Simulation summary

Compound & System & Theory & Remark & Result \\
\hline
amorphous Ga-Zn oxide (Ga:Zn = 1:1) & O atom (neighbours Ga at 1.88 Å (which has 4 O), Ga at 1.88 Å (4 O), Ga at 1.89 Å (4 O); 2.84 Å from the defect) at an O vacancy holding one H (charge +1; as H on metal; the missing O was bonded to 1 Ga and 3 Zn; nearest metals Zn at 2.0 Å, Zn at 2.0 Å, Ga at 2.1 Å, Zn at 2.1 Å and Ga at 3.2 Å) & LAK on r2SCAN geometries & such values missed their lab check; a learned potential made the glass & ¹⁷O QCC (C_Q) 5.36 MHz; EFG tensor asymmetry 0.41 \\
amorphous indium gallium oxide with an atomic In:Ga ratio of 1:5 & O atom (bonded to 3 Ga; 3.46 Å from the defect) at interstitial H (charge -1; as a hydroxyl; nearest metals Ga at 2.2 Å, Ga at 2.3 Å, Ga at 2.3 Å, Ga at 2.6 Å and Ga at 2.7 Å) & LAK on r2SCAN geometries & such values missed their lab check; a learned potential made the glass; metals trap two of the electrons, and in HSE06 such forms are almost never as stable as charge +1; includes a lasting rearrangement of the glass & ¹⁷O QCC (C_Q) 4.32 MHz \\
amorphous indium gallium oxide with an atomic In:Ga ratio of 1:2 & O atom (bonded to 1 In and 2 Ga; 1.94 Å from the defect) at interstitial H (charge -1; as a hydroxyl; nearest metals Ga at 2.3 Å, In at 2.5 Å, In at 2.5 Å, In at 2.8 Å and Ga at 3.1 Å) & HSE06 on r2SCAN geometries & such values missed their lab check; a learned potential made the glass; metals trap two of the electrons, and in HSE06 such forms are almost never as stable as charge +1; includes a lasting rearrangement of the glass & ¹⁷O QCC (C_Q) 4.78 MHz \\
amorphous multicomponent oxide with In, Ga and Zn cations in a mole ratio of 4:1:1 & O atom (bonded to 2 In and 2 Zn at 1.96 to 2.24 Å), defect-free, melt-quenched sample 6 & LAK on r2SCAN geometries & such values missed their lab check; a learned potential made the glass & ¹⁷O QCC (C_Q) -0.87 MHz \\
amorphous multicomponent oxide with In, Ga and Zn cations in a mole ratio of 1:1:2 & O atom (bonded to 2 Ga and 1 Zn; 2.53 Å from the defect) at an O vacancy holding one H (charge -1; as H on metal; the missing O was bonded to 1 In, 1 Ga and 2 Zn; nearest metals In at 1.6 Å, Ga at 1.6 Å, Zn at 2.5 Å, Ga at 2.9 Å and Zn at 2.9 Å) & HSE06 on r2SCAN geometries & such values missed their lab check; a learned potential made the glass; metals trap two of the electrons, and in HSE06 such forms are almost never as stable as charge +1 & ¹⁷O QCC (C_Q) 3.32 MHz \\
amorphous gallium zinc oxide with an atomic Ga:Zn ratio of 5:1 & O atom (bonded to 3 Ga; 3.20 Å from the defect) at interstitial H (charge +1; as a hydroxyl; nearest metals Ga at 2.4 Å, Ga at 2.5 Å, Ga at 2.9 Å, Ga at 3.0 Å and Ga at 3.0 Å) & LAK on r2SCAN geometries & such values missed their lab check; a learned potential made the glass & ¹⁷O QCC (C_Q) 5.53 MHz \\
InGaZnO$_{4}$ (amorphous, low density, 4.75 g/cm³) & O atom (bonded to 1 In, 1 Ga and 1 Zn; 2.72 Å from the defect) at interstitial H (charge +1; as a hydroxyl; nearest metals Ga at 2.4 Å, Zn at 2.6 Å, In at 2.7 Å, Ga at 3.2 Å and Zn at 3.3 Å) & HSE06 on r2SCAN geometries & such values missed their lab check; a learned potential made the glass; includes a lasting rearrangement of the glass & ¹⁷O QCC (C_Q) 5.33 MHz \\
amorphous In-Ga oxide (In:Ga = 2:1) & O atom (bonded to 1 In and 2 Ga; 3.16 Å from the defect) at an O vacancy (charge +2; the missing O was bonded to 2 In and 1 Ga; nearest metals Ga at 2.1 Å, In at 2.3 Å, In at 2.4 Å, In at 3.4 Å and In at 3.6 Å) & DFT (r2SCAN) & such values missed their lab check; a learned potential made the glass & ¹⁷O QCC (C_Q) 6.07 MHz; EFG tensor asymmetry 0.42 \\
amorphous indium zinc oxide with an atomic In:Zn ratio of 1:2 & O atom (bonded to 1 In and 3 Zn; 3.54 Å from the defect) at interstitial H (charge -1; as a hydroxyl; nearest metals Zn at 2.5 Å, Zn at 2.7 Å, In at 2.8 Å, Zn at 2.8 Å and In at 3.1 Å) & HSE06 on r2SCAN geometries & such values missed their lab check; a learned potential made the glass; it may ionize in a larger cell; metals trap two of the electrons, and in HSE06 such forms are almost never as stable as charge +1; includes a lasting rearrangement of the glass & ¹⁷O QCC (C_Q) -1.67 MHz \\
amorphous multicomponent oxide with In, Ga and Zn cations in a mole ratio of 1:3:6 & O atom (of a hydroxyl; neighbours Ga at 1.92 Å (which has 4 O), Zn at 1.98 Å (4 O); H at 0.980 Å; 0.98 Å from the defect) at interstitial H (charge -1; as a hydroxyl; nearest metals Zn at 2.4 Å, Ga at 2.4 Å, Ga at 2.6 Å, Ga at 2.8 Å and Zn at 3.1 Å) & HSE06 on r2SCAN geometries & such values missed their lab check; a learned potential made the glass; metals trap two of the electrons, and in HSE06 such forms are almost never as stable as charge +1 & ¹⁷O QCC (C_Q) -5.36 MHz; EFG tensor asymmetry 0.88 \\
amorphous multicomponent oxide with In, Ga and Zn cations in a mole ratio of 3:1:1 & O atom (of a hydroxyl; neighbours Ga at 1.93 Å (which has 3 O), In at 2.27 Å (6 O), Zn at 2.28 Å (5 O); H at 1.004 Å; 1.0 Å from the defect) at interstitial H (charge -1; as a hydroxyl; nearest metals Zn at 2.5 Å, In at 2.6 Å, In at 2.6 Å, Ga at 2.6 Å and In at 2.9 Å) & HSE06 on r2SCAN geometries & such values missed their lab check; a learned potential made the glass; metals trap two of the electrons, and in HSE06 such forms are almost never as stable as charge +1; includes a lasting rearrangement of the glass & ¹⁷O QCC (C_Q) -4.21 MHz; EFG tensor asymmetry 0.49 \\
amorphous multicomponent oxide with In, Ga and Zn cations in a mole ratio of 2:1:2 & O atom (bonded to 1 In, 1 Ga and 1 Zn at 1.83 to 2.16 Å), defect-free, melt-quenched sample 6 & LAK on r2SCAN geometries & such values missed their lab check; a learned potential made the glass & ¹⁷O QCC (C_Q) 4.60 MHz \\
amorphous multicomponent oxide with In, Ga and Zn cations in a mole ratio of 2:1:3 & O atom (bonded to 1 In and 3 Zn; 2.82 Å from the defect) at interstitial H (charge -1; as H on metal; nearest metals Zn at 1.7 Å, In at 1.8 Å, Zn at 2.7 Å, Zn at 2.8 Å and Zn at 3.0 Å) & LAK on r2SCAN geometries & such values missed their lab check; a learned potential made the glass; usually not the lowest form at this charge; includes a lasting rearrangement of the glass & ¹⁷O QCC (C_Q) -3.02 MHz \\
amorphous indium gallium oxide with an atomic In:Ga ratio of 1:1 & O atom (bonded to 1 In and 3 Ga at 1.84 to 2.23 Å), defect-free, melt-quenched sample 8 & r2SCAN with semicore states & such values missed their lab check; a learned potential made the glass & ¹⁷O QCC (C_Q) 1.62 MHz \\
amorphous In-Ga-Zn oxide (In:Ga:Zn = 2:3:1) & O atom (bonded to 1 In and 2 Ga; 2.78 Å from the defect) at an O vacancy holding one H (charge -1; as H on metal; the missing O was bonded to 1 In, 2 Ga and 1 Zn; nearest metals In at 1.6 Å, Ga at 2.0 Å, Ga at 2.1 Å, Zn at 2.7 Å and Ga at 3.5 Å) & LAK on r2SCAN geometries & such values missed their lab check; a learned potential made the glass; it may ionize in a larger cell; metals trap two of the electrons, and in HSE06 such forms are almost never as stable as charge +1 & ¹⁷O QCC (C_Q) 4.14 MHz \\
amorphous gallium zinc oxide with an atomic Ga:Zn ratio of 2:1 & O atom (of a hydroxyl; neighbours Zn at 1.98 Å (which has 3 O), Zn at 2.00 Å (4 O); H at 0.977 Å; 0.98 Å from the defect) at interstitial H (charge -1; as a hydroxyl; nearest metals Zn at 2.2 Å, Zn at 2.5 Å, Ga at 2.5 Å, Ga at 2.7 Å and Ga at 2.7 Å) & HSE06 on r2SCAN geometries & such values missed their lab check; a learned potential made the glass; the structure isn't a minimum in HSE06; metals trap two of the electrons; includes a lasting rearrangement of the glass & ¹⁷O QCC (C_Q) -5.97 MHz; EFG tensor asymmetry 0.58 \\
amorphous indium zinc oxide with an atomic In:Zn ratio of 2:1 & O atom (bonded to 2 In and 1 Zn at 1.96 to 2.13 Å), defect-free, melt-quenched sample 6 & r2SCAN with semicore states & such values missed their lab check; a learned potential made the glass & ¹⁷O QCC (C_Q) 3.03 MHz \\
amorphous indium zinc oxide with an atomic In:Zn ratio of 1:5 & O atom (bonded to 1 In and 3 Zn; 3.91 Å from the defect) at interstitial H (charge +1; as a hydroxyl; nearest metals Zn at 2.3 Å, Zn at 2.4 Å, Zn at 2.6 Å, Zn at 2.7 Å and Zn at 2.8 Å) & LAK on r2SCAN geometries & such values missed their lab check; a learned potential made the glass; includes a lasting rearrangement of the glass & ¹⁷O QCC (C_Q) -2.95 MHz \\
amorphous multicomponent oxide with In, Ga and Zn cations in a mole ratio of 5:1:6 & O atom (bonded to 1 In and 3 Zn; 3.74 Å from the defect) at an O vacancy (charge +2; the missing O was bonded to 2 In and 2 Zn; nearest metals Zn at 2.1 Å, In at 2.2 Å, In at 2.6 Å, Zn at 2.8 Å and Zn at 3.1 Å) & DFT (r2SCAN) & such values missed their lab check; a learned potential made the glass; the sign means little, as η is near 1 & ¹⁷O QCC (C_Q) -1.50 MHz; EFG tensor asymmetry 0.90 \\
amorphous indium zinc oxide with an atomic In:Zn ratio of 5:1 & O atom (bonded to 4 In; 3.29 Å from the defect) at an O vacancy (charge +2; the missing O was bonded to 3 In and 1 Zn; nearest metals Zn at 1.3 Å, In at 2.3 Å, In at 2.4 Å, In at 2.9 Å and Zn at 3.2 Å) & LAK on r2SCAN geometries & such values missed their lab check; a learned potential made the glass; includes a lasting rearrangement of the glass & ¹⁷O QCC (C_Q) -1.69 MHz \\
amorphous In-Ga-Zn oxide (In:Ga:Zn = 5:1:3) & O atom (bonded to 1 In, 1 Ga and 2 Zn; 3.12 Å from the defect) at interstitial H (charge +1; as a hydroxyl; nearest metals Zn at 2.4 Å, Ga at 2.4 Å, In at 2.4 Å, In at 2.5 Å and Zn at 2.6 Å) & HSE06 on r2SCAN geometries & such values missed their lab check; a learned potential made the glass & ¹⁷O QCC (C_Q) 2.33 MHz \\
amorphous multicomponent oxide with In, Ga and Zn cations in a mole ratio of 3:2:1 & O atom (bonded to 3 In and 1 Ga; 2.79 Å from the defect) at an O vacancy holding one H (charge +1; as H on metal; the missing O was bonded to 1 In, 1 Ga and 1 Zn; nearest metals Ga at 1.7 Å, In at 2.0 Å, Zn at 3.2 Å, Ga at 3.2 Å and In at 3.7 Å) & DFT (r2SCAN) & such values missed their lab check; a learned potential made the glass; includes a lasting rearrangement of the glass & ¹⁷O QCC (C_Q) 2.59 MHz; EFG tensor asymmetry 0.41 \\
amorphous multicomponent oxide with In, Ga and Zn cations in a mole ratio of 2:1:1 & O atom (bonded to 3 In and 1 Ga at 1.92 to 2.36 Å), defect-free, melt-quenched sample 8 & LAK on r2SCAN geometries & such values missed their lab check; a learned potential made the glass; the sign means little, as η is near 1 & ¹⁷O QCC (C_Q) -3.31 MHz \\
amorphous multicomponent oxide with In, Ga and Zn cations in a mole ratio of 1:2:1 & O atom (bonded to 2 Ga and 1 Zn; 3.25 Å from the defect) at an O vacancy (charge 0; the missing O was bonded to 2 Ga and 1 Zn; nearest metals Ga at 1.6 Å, Ga at 1.9 Å, Zn at 2.6 Å, Ga at 3.0 Å and Ga at 3.1 Å) & HSE06 on r2SCAN geometries & such values missed their lab check; a learned potential made the glass & ¹⁷O QCC (C_Q) 5.49 MHz \\